## trigonal Hf2 S6 Se4 Sn3 [P3m1, no. 156], at a pressure of 3 GPa
HSE06+D3 results
volume change: -9.098 %

## Ni7Cu2 [P-31m], at 12 GPa
DFT (PBEsol) results
volume change: -4.835 %

## tetragonal Ge1 O3 Ti1 [P4mm, no. 99], at a pressure of 4 GPa
hybrid DFT (HSE06) results
volume change: -6.205 %

## rhombohedral C1 N4 Nb5 [R3̄m, no. 166], at a pressure of 15 GPa
DFT (r2SCAN) results
volume change: -4.292 %

## V3Nb3Ge2Si [P-62m], at 5 GPa
DFT (PBEsol) results
volume change: -2.610 %

## trigonal F6 Hf1 Li2 [P3̄1m, no. 162], at a pressure of 3 GPa
DFT (r2SCAN) results
volume change: -3.963 %

## MgMnSe2 [P4/mmm], at 2.5 GPa
DFT (PBEsol) results
remark: not the ground state
volume change: -3.916 %

## hexagonal Xe [P6₃/mmc, no. 194], at a pressure of 4.5 GPa
HSE06+D3 results
volume change: -41.97 %

## tetragonal Co15 Fe1 Ni4 [P4/mmm, no. 123], at a pressure of 2.5 GPa
DFT (r2SCAN) results
volume change: -1.417 %

## tetragonal Ca2 Ni11 Pd1 V2 [I4/mmm, no. 139], at a pressure of 2 GPa
DFT (r2SCAN) results
volume change: -1.317 %

## tetragonal Al3 La2 Zn5 [P4̄m2, no. 115], at a pressure of 3 GPa
DFT (r2SCAN) results
volume change: -3.603 %

## tetragonal Pd1 Ta4 [I4/m, no. 87], at a pressure of 7.5 GPa
DFT (r2SCAN) results
volume change: -3.337 %